Formula, Case, Functional, Remark, Result
wurtzite GaN with Ti on 18.8% of the cation sites and compensating vacancies on 6.25% of the cation sites, "stress-free, one quasi-random Ga36Ti9N48 cell, single domain", DFT (LDA), the same calculation in r2SCAN+rVV10 missed its lab check, "piezoelectric strain coefficient d33 5.2 pm/V; piezoelectric strain coefficient d31 -2.0 pm/V; piezoelectric strain coefficient d15 -2.5 pm/V; substrate-clamped piezoelectric response d33,f along c 3.78 pm/V"
wurtzite AlN co-doped with Ga (16.7% of cation sites) and La (16.7% of cation sites), "no applied stress, one SQS realization with cell contents Al32Ga8La8N48, uniformly poled (one domain)", DFT-PBEsol, the same calculation in r2SCAN+rVV10 missed its lab check, "piezoelectric strain coefficient d33 6.6 pm/V; piezoelectric strain coefficient d31 -3.2 pm/V; piezoelectric strain coefficient d15 -7.7 pm/V; substrate-clamped piezoelectric response d33,f along c 4.34 pm/V"
"o-HfO2:Ce (Pca2₁, 12.5% of cations) with the dopants filling successive neighbouring cation planes stacked along [010]", "zero external stress, Hf28Ce4O64 periodic cell, one domain, index 1 for the long axis and 3 for the polar axis, pointing along P relative to fluorite", r²SCAN+rVV10, not checked against measurements, "piezoelectric strain coefficient d33 -3.7 pm/V; piezoelectric strain coefficient d31 -2.2 pm/V; piezoelectric strain coefficient d32 -1.2 pm/V; piezoelectric strain coefficient d15 -1.9 pm/V; piezoelectric strain coefficient d24 7.7 pm/V; substrate-clamped piezoelectric response d33,f along c -4.86 pm/V"
wurtzite AlN doped with 8.33% Lu on the cation sites, "no applied stress, one SQS realization with cell contents Al44Lu4N48, uniformly poled (one domain)", r²SCAN+rVV10, this method missed its lab check, "piezoelectric strain coefficient d33 7.3 pm/V; piezoelectric strain coefficient d31 -2.9 pm/V; piezoelectric strain coefficient d15 -2.7 pm/V; substrate-clamped piezoelectric response d33,f along c 5.17 pm/V"